## film of Fm-3m Cu(110) on P4_2/mnm TiO2(110), fit 2
r2SCAN+rVV10 results
remark: this method failed a lab check: work of separation
work of separation: 1.10 J/m^2

## film of Pbca PdS2(001) on Cmcm KCuO2(010)
r2SCAN+rVV10 results
work of separation: 0.279 J/m^2
shortest nearest-neighbor distance across the interface: 3.23 angstrom
dipole potential step across the interface: 1.85 eV

## I4/mmm Rb2HgO2(001)/I4/mcm TlInSe2(211) interface
r2SCAN+rVV10 with HSE06 band edges results
valence band lineup (Rb2HgO2 measured from TlInSe2): -0.990 eV
conduction band lineup (Rb2HgO2 measured from TlInSe2): 1.45 eV

## Ca2N–1L PtS2 interface
r2SCAN+rVV10 results
remark: the sheet didn't stay whole
unrelaxed W_sep: 2.34 J/m^2
monolayer–substrate separation: 2.23 angstrom
WF of the contact: 3.61 eV
change in E_vac after adding the 2D layer: 1.45 eV

## film of Pm-3m NdHg(110) on P2_13 FeSi(110)
r2SCAN+rVV10 results
remark: this method failed a lab check: work of separation
work of separation: 2.80 J/m^2

## film of I-42d CuGaSe2(110) on I-42d CuInS2(110)
r2SCAN+rVV10 results
work of separation: 1.24 J/m^2
shortest nearest-neighbor distance across the interface: 2.25 angstrom
dipole potential step across the interface: 0.00473 eV

## Pnma BeAl2O4(101) on Fd-3m MgAl2O4(111)
r2SCAN+rVV10 with HSE06 band edges results
valence band lineup (BeAl2O4 measured from MgAl2O4): -0.113 eV
conduction band lineup (BeAl2O4 measured from MgAl2O4): 1.02 eV

## YSi/AlSb(001) stack
r2SCAN with HSE06 band edges results
remark: this method failed a lab check: a barrier's change between two contacts on one III–V crystal; this method failed a lab check: a barrier's change between two nitrides or other such compounds on Si or Ge
Schottky barrier height for electrons: 0.952 eV
Schottky barrier height for holes: 0.619 eV

## film of R-3c Ga2O3(0001) on P6_3/mmc MoS2(0001)
r2SCAN+rVV10 results
work of separation: 0.484 J/m^2
shortest nearest-neighbor distance across the interface: 2.72 angstrom
dipole potential step across the interface: 0.660 eV

## film of P2_1/m Ta2Se3(10-1) on P2_13 RuGe(110)
r2SCAN+rVV10 results
remark: this method failed a lab check: work of separation
work of separation: 0.763 J/m^2

## R-3m Bi2Se3(0001)/Fm-3m ZrO2(111) interface
r2SCAN+rVV10 with HSE06 band edges results
valence band lineup (Bi2Se3 measured from ZrO2): 1.96 eV
conduction band lineup (Bi2Se3 measured from ZrO2): -2.81 eV

## Co(0001)/α-cristobalite-type SiO2(001) interface
r2SCAN+rVV10 with HSE06 band edges results
Schottky barrier height for electrons: 3.42 eV